DFT results

When TmAgTe2 [P-421m] is calculated with derived from a search for surface states (r²SCAN+rVV10) (remark: 4f levels left out), the fraction of the bulk semilocal band gap retained at the surface is 98 %.